[DFT-r2SCAN] orthorhombic CuCoMnSe4 (Imma): largest atomic moment = 3.42 μB, magnetisation = 0.27 T, size of the spin polarisation at Fermi level = 68 %, lead of parallel spins over the best other order = 29 meV per magnetic atom
[HSEsol] cubic Li2AuSb (F-43m): calculated band gap = 0.0 eV